crystal, space group, functional, permittivity at 633 nm (ε1), permittivity at 633 nm (ε2)
Rh5IrGa6, Immm, DFT-r2SCAN, 5.4, 14
Mn3Ir intermetallic, No. 123, DFT-r2SCAN, 7.5, 28
NbPd2Pt2 intermetallic, No. 12, DFT-r2SCAN, 12, 37
hafnium copper silicide (Hf4CuSi4), No. 12, DFT-r2SCAN, 4.4, 20